## beta-Si3N4 (P63/m), Rh on Si's site, charge +1, no free-carrier scattering, 1e20 defects/cm³, averaged over directions
HSE06 (partly with r2SCAN force constants) + T-matrix and Boltzmann transport results
remark: the same calculation in r2SCAN missed its lab check on dopants that give free carriers; the defect's scattering is probably a little low; may not be converged in the phonon mesh; this method makes the pure crystal's conductivity far too high
300 K lattice thermal conductivity with phonon MFPs boundary-limited to 20 nm: 16.5 W/mK
300 K lattice thermal conductivity with phonon MFPs boundary-limited to 100 nm: 28.0 W/mK
300 K lattice thermal conductivity with phonon MFPs boundary-limited to 1000 nm: 40.4 W/mK

## β-Ga2O3 (C2/m), Mn substitutional on Ga, Ga octahedral site, q=+1, 3 unpaired spins, no phonon scattering by free carriers, 1E20 cm-3, axes ordered b < c < a
PBEsol (partly with r2SCAN force constants) + T-matrix and Boltzmann transport results
remark: the same calculation in r2SCAN missed its lab check on dopants that give free carriers; the defect's scattering is probably a little low; leaves out scattering by the defect's spin or reorientation
lattice thermal conductivity κ_lat in the [100] direction at 300 K: 12.2 W/mK
κph (∥ b, T = 300 K): 20.2 W/mK
lattice contribution to the thermal conductivity normal to both the a and b axes at 300 K: 16.0 W/mK

## wurtzite ZnO, N substitutional on O, orientation-averaged, defect charge +1, spin moment 2 μB, concentration 1·10²⁰ cm⁻³, neglecting scattering by free electrons and holes
HSE06 (partly with r2SCAN force constants) + T-matrix and Boltzmann transport results
remark: the same calculation in r2SCAN missed its lab check on dopants that give free carriers; the defect's scattering is probably a little low; leaves out scattering by the defect's spin or reorientation; from a small supercell, whose images affect the defect strongly
300 K lattice thermal conductivity with phonon MFPs boundary-limited to 20 nm: 8.68 W/mK
300 K lattice thermal conductivity with phonon MFPs boundary-limited to 100 nm: 14.0 W/mK
300 K lattice thermal conductivity with phonon MFPs boundary-limited to 1000 nm: 18.8 W/mK

## ZnInGaO4 (R3m), B substitutional on In, ordered supercell, q = +3, 1 unpaired electron, off-site B, no phonon–carrier scattering, 1×10²⁰ cm⁻³, direction-averaged
HSE06 (partly with r2SCAN force constants) + T-matrix and Boltzmann transport results
remark: the same calculation in r2SCAN missed its lab check on dopants that give free carriers; the defect's scattering is probably a little low; leaves out scattering by the defect's spin or reorientation; the real, disordered material conducts heat much less well
κL (300 K, defect IFC perturbation only): 15.5 W/mK

## 4H-SiC (P63mc), W substitutional on C, 4H, hexagonal C site, q=+3, 1 unpaired e⁻, W in a vacancy–interstitial-like position, 1·10²⁰ defects per cm³, free-carrier scattering neglected, orientation average
PBEsol (partly with r2SCAN force constants) + T-matrix and Boltzmann transport results
remark: the same calculation in r2SCAN missed its lab check on dopants that give free carriers; the defect's scattering is probably a little low; leaves out scattering by the defect's spin or reorientation; from a small supercell, whose images affect the defect strongly
κL (300 K, defect IFC perturbation only): 137 W/mK

## ZB GaAs, Nb substitutional on Ga, q = +1, S = 1/2, n_def = 1 × 10²⁰ cm⁻³, no scattering by free electrons or holes
r2SCAN + T-matrix and Boltzmann transport results
remark: this method missed its lab check on dopants that give free carriers; the defect's scattering is probably a little low; leaves out scattering by the defect's spin or reorientation; sensitive to a small gap between the defect's levels
300 K lattice thermal conductivity with phonon MFPs boundary-limited to 20 nm: 5.37 W/mK
300 K lattice thermal conductivity with phonon MFPs boundary-limited to 100 nm: 10.3 W/mK
300 K lattice thermal conductivity with phonon MFPs boundary-limited to 1000 nm: 16.9 W/mK

## BN (F-43m), C interstitial, q = -1, S = 1/2, n_def = 1 × 10²⁰ cm⁻³, no scattering by free electrons or holes
PBEsol (partly with r2SCAN force constants) + T-matrix and Boltzmann transport results
remark: the same calculation in r2SCAN missed its lab check on dopants that give free carriers; the defect's scattering is probably a little low; leaves out scattering by the defect's spin or reorientation; from a small supercell, whose images affect the defect strongly
lattice thermal conductivity at 300 K with defect scattering from force-constant changes only (defect mass neglected): 395 W/mK

## c-In2O3, Mn substitutional on In, site In (C2), q = +2, 2 unpaired electrons, free-carrier scattering off, N_def = 1×10²⁰/cm³
HSE06 (partly with r2SCAN force constants) + T-matrix and Boltzmann transport results
remark: the same calculation in r2SCAN missed its lab check on dopants that give free carriers; leaves out scattering by the defect's spin or reorientation
κ_lat at 300 K with the defects modeled as pure mass disorder: 12.5 W/mK

## wurtzite GaN (P63mc), Cl interstitial, q = +1, without phonon-carrier scattering, orientational average
r2SCAN + T-matrix and Boltzmann transport results
remark: this method missed its lab check on dopants that give free carriers; the defect's scattering is probably a little low
lattice thermal conductivity at 300 K for a defect concentration of 1 × 10¹⁷ cm⁻³: 238 W/mK
300 K lattice thermal conductivity at a defect density of 1E18 cm-3: 225 W/mK
lattice thermal conductivity at 300 K for a defect concentration of 1 × 10¹⁹ cm⁻³: 170 W/mK
κph (T = 300 K, N_def = 1 × 10²⁰ cm⁻³): 69.3 W/mK
κph (T = 300 K, n_def = 1 × 10²¹ cm⁻³): 19.3 W/mK

## zinc-blende BP (F-43m), Cl interstitial, 1×10²⁰ cm⁻³ of defects in the +1 charge state, neglecting phonon-carrier scattering
PBEsol (partly with r2SCAN force constants) + T-matrix and Boltzmann transport results
remark: the same calculation in r2SCAN missed its lab check on dopants that give free carriers; from a small supercell, whose images affect the defect strongly
300 K lattice thermal conductivity with phonon MFPs boundary-limited to 20 nm: 26.3 W/mK
300 K lattice thermal conductivity with phonon MFPs boundary-limited to 100 nm: 58.8 W/mK
300 K lattice thermal conductivity with phonon MFPs boundary-limited to 1000 nm: 107 W/mK

## monoclinic HfO2, C interstitial, defect charge q = 0, n_def = 1 × 10^20 cm^-3, orientation-averaged
r2SCAN + T-matrix and Boltzmann transport results
remark: this method missed its lab check; the host's anharmonic force constants fit less well than usual; its structure depends on the supercell's size
300 K lattice thermal conductivity with phonon MFPs boundary-limited to 20 nm: 4.80 W/mK
300 K lattice thermal conductivity with phonon MFPs boundary-limited to 100 nm: 7.30 W/mK
300 K lattice thermal conductivity with phonon MFPs boundary-limited to 1000 nm: 10.1 W/mK

## zinc-blende InP (F-43m), As interstitial, neutral charge state, 1 unpaired electron, defect concentration 1 × 10²⁰ cm⁻³
r2SCAN + T-matrix and Boltzmann transport results
remark: this method missed its lab check; leaves out scattering by the defect's spin or reorientation; its structure depends on the supercell's size
lattice thermal conductivity at 300 K with defect scattering from force-constant changes only (defect mass neglected): 17.0 W/mK